First-principles data

According to PBEsol, a neutral germanium antisite on the palladium site (GePd) in tetragonal YPdZnGe₂ in I-4m2 (pure-element reservoirs, 25-atom supercell) has a defect formation enthalpy ΔHf of 2.9 eV.
According to HSE06, a neutral nickel interstitial (Niᵢ) in cubic HfNiGe in F-43m (24-atom supercell) has a calculated largest Eg near the Fermi energy of 0.214 eV and a calculated HOMO-LUMO gap of 0.214 eV.